DFT results

Calculations on PdAuBi₃ in P2₁/m with r2SCAN+rVV10 yield a magnetization M of 0.00 μ_B/atom.

Calculations on a (221) slab of L12 MnNi₃ with r²SCAN yield a surface formation energy of 2.42 J m⁻².